Computed values

| Crystal | Theory | Remark | Result |
|---|---|---|---|
| Ru(0001) on SrF2(111) (fluorite structure) | r2SCAN+rVV10 | this method failed a lab check: a work of adhesion's change between two substrates | ideal work of separation (W_sep) 0.58 J m-2; W_adh (upper limit 2 × metal surface energy) 0.58 J m-2; contact angle (CA) 145 ° |
| Al (001)/B-terminated TiB2 (0001) (aluminium diboride type) | r2SCAN+rVV10 | - | ideal work of separation (W_sep) 3.69 J m-2; W_adh (upper limit 2 × metal surface energy) 2.39 J m-2; contact angle (CA) 0 °; interfacial spacing d 1.89 Å |
| orthorhombic LaAsTe (101)/cubic GeTe (100) interface | r2SCAN+rVV10 | - | separation work 0.52 J m-2; d_min (film–substrate) 2.81 Å; interface dipole barrier -0.16 eV |
| I4/mmm Y2BiO2(001) on Pnma SrRuO3(010) | r2SCAN+rVV10 | - | separation work 4.27 J m-2; d_min (film–substrate) 2.36 Å; work function difference (Y2BiO2 minus SrRuO3) -0.84 eV |